Simulation summary

defect chalcopyrite Al₂CdTe₄
functional: PBEsol, with HSE06's band energies
acoustic scattering fraction of the p-type resistivity ρac/ρ (nearest 5%): 5 %
hole transport relaxation time τh: 34 fs
mobility of holes in the c direction for tetragonal, trigonal or hexagonal symmetry: 70 cm²/Vs
full-matrix-element hole mobility along the axis where it is largest: 94 cm²/Vs
absolute value of the Seebeck coefficient S at p = 10¹⁸ cm⁻³ (p-type, same model): 400 μV K⁻¹
density of states effective mass m*d of holes from HSE06 bands: 0.56 m_e

La₅N₈Zr₃ (space group R3̄m, No. 166)
functional: r2SCAN
volume per atom: 16 Å³ per atom

HLiO (space group P4/nmm, No. 129)
functional: HSE06+D3
calculated Eg (direct): 6.29 eV
crystal density: 1.62 g/cm3
ΔE vs. competing phases: 12 meV per atom
measured: density = 1.46 g/cm³ (tetragonal, 298 K)

Cr₃Cu₃Te₈ (space group R3̄m, No. 166)
functional: r2SCAN
calculated bandgap energy: 0.0 eV

GaLaZn (space group C2/m, No. 12)
functional: r2SCAN
net spin moment: 0.0 μB/atom

YbHg2 (space group P6/mmm), (10-10) surface
functional: r2SCAN
surface energy σ: 1.0 J/m^2

BNi₄Si (space group P2₁/m, No. 11)
functional: r2SCAN
ratio of the second-largest to the largest principal plasma energy: 0.88
flat-surface solar absorptance: 43 %
visible light transmittance of a film 10 nm thick: 23 %
−Re(ε)/Im(ε) at a wavelength of 633 nm: 0.02
reflectance (633 nm): 55 %
difference in reflectivity between polarization directions at a wavelength of 633 nm: 5 points

Ga₄GeSb₂Se (space group I4̄2m, No. 121)
functional: AMSET without the carriers' screening of phonons (r2SCAN's bands fitted to HSE06's, with spin-orbit coupling)
hole mobility at 600 K (AMSET): 132 cm²/Vs
maximum p-type power factor at 600 K from AMSET: 34.4 μW/(cm K²)
Seebeck coefficient calculated with AMSET at 600 K and a hole concentration of 10¹⁹ cm⁻³: 337 μV K⁻¹
ZT_max (p-type, T = 600 K, κph assumed): 1.04
hole mobility μh at 600 K along the second-highest-mobility axis (AMSET): 132 cm²/Vs
Fröhlich scattering rate for holes in the pristine material at 600 K: 26.8 per ps

MoSTe (space group P3̄m1, No. 164)
functional: r2SCAN+rVV10
incompressibility: 45 GPa

HfO₄Sn (space group Cmmm, No. 65)
functional: HSE06+D3
calculated bandgap energy: 4.3 eV

MnSn2O6 (space group P42/mnm)
functional: Meep, on r2SCAN+U with the gap of HSE06
extinction ratio of the wire grid at 193 nm: 25.3 dB
wire-grid polarizer transmittance at 193 nm: 30 %

Cr₂CsTe₄ (space group P2/m, No. 10)
functional: r2SCAN
crystal density: 5.04 g/cm3
ΔE vs. competing phases: 20 meV per atom
atomisation energy per atom: 3.05 eV/atom
electronic DOS g(EF): 0.23 per eV per atom

Ba₂O₆OsPr (space group C2/m, No. 12)
functional: r2SCAN
remark: 4f moments left out
net spin moment: 0.0 μB/atom

LiCoSbO4 (space group Imma)
functional: r2SCAN+U+rVV10
shear modulus of elasticity: 60 GPa
E-modulus: 152 GPa

Bi₃Ho₁₀Tl₃ (space group P6̄2m, No. 189)
functional: r2SCAN+rVV10
crystal density: 10.74 g/cm3
ΔE vs. competing phases: -29 meV per atom
electronic DOS g(EF): 0.42 per eV per atom

O₃SbTl (space group R3̄, No. 148)
functional: rev-vdW-DF2
calculated bandgap energy: 2.4 eV